Calculated properties

We ran PBE on OsRu3P8 (space group C2/m) (remark: doubtful: it includes the strain energy of another functional's geometry) and found that its formation energy referenced to the Pnnm phases of RuP2 and OsP2 is -1.089 meV per atom.